Computed values

Compound; Case; Functional; Remark; log10 of the equilibrium fractional coverage by the intact molecule at 250 °C, ignoring reactions
methylated amorphous SiO2 with 2.8 Si-CH3/nm² and 1.4 OH/nm² (model of SiOCH); "tricarbonyl(trimethylenemethane)ruthenium adsorbed on a full inhibitor layer of pivalic acid (bound by tBuCOOH + OH* → C5H9O2* + H2O; 0.7 per nm²), lateral cell area 1.45 nm², under 10 Pa of gas"; transition-state theory on HSE06-D3(BJ)//r2SCAN+rVV10; "not checked against measurements; one patch of a glass that a learned potential made; the slab may have a lower form; with estimated vibrations"; -8.4
pristine TiN(100); "bis(tert-butylimido)bis(dimethylamido)molybdenum adsorbed on a full inhibitor layer of butanal (bound by butanal → C4H7O* + ½ H2; 5.6 per nm²), less one molecule per cell,, lateral cell area 1.78 nm², under 10 Pa of gas"; transition-state theory on optB88-vdW//r2SCAN+rVV10; "not checked against measurements; with estimated vibrations"; -6.3
clean W(110); "H2O adsorbed on a full inhibitor layer of (dimethylamino)trimethylsilane (bound by SiMe3(NMe2) → SiC5H14N* + ½ H2; 2.0 per nm²), lateral cell area 1.48 nm², under 10 Pa of gas"; transition-state theory on rev-vdW-DF2//r2SCAN+rVV10; r2SCAN+rVV10 missed its lab check on layers' densities and losses; -9.6
amorphous Si3N4 surface with 4.3 NH2 nm⁻² and 4.3 NH nm⁻²; "RuO4 adsorbed on a full inhibitor layer of CF3COOH (bound by CF3COOH + NH2* → C2O2F3* + NH3; 3.4 per nm²), less one molecule per cell,, lateral cell area 1.16 nm², under 10 Pa of gas"; transition-state theory on HSE06-D3(BJ)//r2SCAN+rVV10; "not checked against measurements; one patch of a glass that a learned potential made; the slab has a lower form; with estimated vibrations"; -6.5